| Formula | Symmetry | Case | Method | Remark | Result |
|---|---|---|---|---|---|
| Mo(111) with adsorbed C2H4 | - | - | rev-vdW-DF2 | this method missed its lab check | Ead (negative = bound) -1.56 eV; formation energy relative to CH4(g) and H2(g) 0.80 eV |
| low-density a-InGaZnO4 (ρ = 4.75 g/cm³) | - | O atom (bonded to 2 In and 1 Ga at 1.82 to 2.18 Å), defect-free, quenched sample 1 | HSE06 on r2SCAN geometries | such values missed their lab check; a learned potential made the glass | C_Q(¹⁷O) 4.56 MHz |
| diamond-cubic germanium | Fd-3m | interstitial Ti atom, in its lowest form at each charge | HSE | - | algebraically smallest eigenvalue of Pij, the elastic dipole tensor, in the +2 charge state with EF at the valence-band edge (positive if the crystal expands) 7.2 eV; intermediate principal value of the elastic dipole tensor (positive = expansive) for charge state +2, Fermi level at the VBM 7.2 eV; highest elastic dipole principal value for the defect with charge +2, Fermi level at the top of the valence band (expansion positive) 7.8 eV |
| the reaction Ti(N(CH3)2)2(NH2)(Cp)* → Ti(N(CH3)2)2Cp(NH)* + H* on N/Ti-terminated TiN(100) | - | - | harmonic transition-state theory on RPBE//rev-vdW-DF2 | - | log10 of the forward rate constant in s⁻¹ at 200 °C 1.7; log10 of the forward rate constant in s⁻¹ at 300 °C 3.6; log10 of the forward rate constant in s⁻¹ at 400 °C 5.0; log10 of the reverse reaction rate per site in s⁻¹ at unit coverages and 300 °C 5.3 |
| unsupported (111) nanosheet comprising 5 cationic layers of m-ZrO2 (P21/c) | - | with 3 H2O taken up on each face per 49 Å² cell | r2SCAN+rVV10 | this method missed its lab check | surface energy σ (mean of both faces, relative to the crystal and free H2O at 0 K) 0.11 J m⁻²; energy of adsorption on the initially bare film, per H2O (negative when energetically favoured) -1.492 eV |
| methylated amorphous SiO2 (a model of SiOCH), with 2.8 Si-CH3 and 1.4 OH per nm² | - | reaction O-H* + Ru(tmm)(CO)3 → O-Ru(CO)3(tmm·H)* (Ru(tmm)(CO)3 = tricarbonyl(trimethylenemethane)ruthenium) at a full inhibitor layer of acetic acid (bound by AcOH + OH* → C2H3O2* + H2O; 0.7 per nm²), 1.45 nm² cell, gas at 10 Pa | transition-state theory on rev-vdW-DF2//r2SCAN+rVV10 | not checked against measurements; one patch of a glass that a learned potential made; the slab may have a lower form; with estimated vibrations | log10 of the forward rate constant from the adsorbed state (s⁻¹) at 250 °C -11.0 |
| substitutional W at a lattice site 0.8 Å below the stepped Ru(10-15) surface | - | - | r2SCAN+rVV10 on rescaled rev-vdW-DF2 geometries | the same calculation in rev-vdW-DF2 missed its lab check on pure metals | substitutional energy of W at the Ru site (μ_W and μ_Ru from the pure solids) -0.26 eV; segregation energy E_seg with respect to the same type of site at a depth of 3.9 Å (negative if this site is favoured) 0.05 eV |
| Co at the coincidence interface of Ru(0001) with TiN(001) | - | one solute atom per 1.01 nm², matched at 16:11 surface cells, rotated by 4.3°, TiN strained by 3.1% and -0.2% | r²SCAN | not checked against measurements; an idealized interface, with no sites tried inside the TiN | fracture-surface segregation energy of a solute in Ru, from a bulk substitutional site to the Ru fracture surface, negative if bound -0.45 eV |
| amorphous phase of Al2O3 | - | reaction Al-O + HF → Al-F + H-O of one molecule with one Al-O bond, at one 1.79 Å bond picked as typical, with the attacked Al bonded to 4 O, and the leaving O to 3 Al at angles of 125° and 134° to the bond | PBE0-D3(BJ) on r2SCAN+rVV10 geometries | a learned potential made the glass; the molecule falls apart with no barrier; the attacked bond doesn't fully break | calculated Γ-point band gap of the product supercell 6.41 eV |
| β-Si3N4(0001) (6.0 NH2/nm², 6.0 NH/nm²) | - | surface N atom (bonded to H and Si, and to Ta of the adsorbate; donating an H bond to N; 0.1 Å above the adsorbate-free surface's top heavy atom) beside the adsorbed product of the step N-Ta(NMe2)4* + NH3 → N-Ta(NH2)(NMe2)3* + HNMe2 (earlier: Ta(NMe2)5 binds at N-H and loses NMe2 as HNMe2), coverage 0.67 per nm² | r2SCAN ΔSCF on r2SCAN+rVV10 geometries | its lab check passed, but had no case like this; the product may have lower forms | EB(N 1s) (adsorbate-free surface E_vac = 0, calibrated to one experimental line) 400.98 eV; N 1s binding energy shift relative to the substrate peak 0.56 eV; initial-state contribution to the N 1s core-level shift relative to the substrate peak 0.66 eV; N 1s core-level shift from the substrate line (final-state part only) -0.10 eV |
| amorphous In-Ga-Zn oxide (In:Ga:Zn = 2:1:2) | - | 12 O atoms (those within 4 Å of the defect) at an O vacancy (charge 0; the missing O was bonded to 1 In and 2 Ga; nearest metals Ga at 1.6 Å, Ga at 1.6 Å, In at 2.7 Å, Ga at 3.2 Å and Zn at 3.3 Å) | r²SCAN | not checked against measurements; a learned potential made the glass | mean O 1s binding energy shift in the initial-state approximation, relative to the same atoms without the defect -0.05 eV |
| HfSiO4 (hafnium silicate) | I41/amd | substitutional B impurity at the Si site, charge 0, spin 1/2, about Cs symmetry, nucleus: Hf with 8 O at 2.08 to 2.37 Å, 2.37 Å from the atom with the most spin | PBEsol on HSE06 geometries | - | spin density integrated over the atom's Voronoi cell -0.009 electrons |
| adlayer of EtCp on Si-terminated IrSi(011) (axes b < a < c) | - | 1.57 nm² cell | rev-vdW-DF2 | - | electron work function at a surface coverage of 2.5 nm⁻² 4.14 eV; adsorbate Bader charge, averaged over the adlayer, at 2.5 adsorbates/nm² -1.16 e; electron work function at a surface coverage of 3.2 nm⁻² 4.20 eV; adsorbate Bader charge, averaged over the adlayer, at 3.2 adsorbates/nm² -0.95 e; electron work function at a surface coverage of 3.8 nm⁻² 4.27 eV; adsorbate Bader charge, averaged over the adlayer, at 3.8 adsorbates/nm² -0.69 e |
| monoclinic (P21/c) Hf0.5Zr0.5O2 with Sc on 12.5% of the cation sites and compensating vacancies on 3.12% of the O sites | - | clamped to the polar phase's (001) plane at 0% biaxial strain, in its own lowest orientation, one quasi-random Hf14Zr14Sc4O62 cell | r²SCAN | not checked against measurements | average clamped static dielectric constant 18.1; static εzz at fixed strain, z along the film normal, the long axis along z and the twofold axis normal to z 16.0; ε∞ (mean) 4.62; minimum principal value of the static relative permittivity tensor at fixed strain 15.5; intermediate principal static dielectric constant (strain-clamped) 19.2; largest principal static dielectric constant at fixed strain 19.6 |
| H-covered Si(100)-p(2×1) with all dimers doubly occupied (one H per dimer Si) | - | Co atom (in C3CoNO4; bonded to 3 C and N) of reacted Co(CO)3(NO) (inserted into a surface Si-Si bond), coverage 0.85 per nm² | r2SCAN ΔSCF on r2SCAN+rVV10 geometries | its lab check passed, but had no case like this; its calibration, in a metal, may not carry over; other products may be lower; less sure, as electrons probably drifted into a level that the hole pulls down; less sure for a transition metal in a compound | EB(Co 2p3/2) (adsorbate-free surface E_vac = 0, calibrated to one experimental line) 785.30 eV |
| Ag (silver) | Fm-3m | F_i migration, under 1 bar each of HF and H2, as if the solution stayed dilute and no compound formed | PBEsol + harmonic transition-state theory on rescaled r2SCAN geometries and vibrations | not checked against measurements | common logarithm of the permeability coefficient in atoms per metre per second at 100 °C -15.0; common logarithm of the permeability coefficient in atoms per metre per second at 400 °C -0.3; common logarithm of the permeability coefficient in atoms per metre per second at 800 °C 6.6 |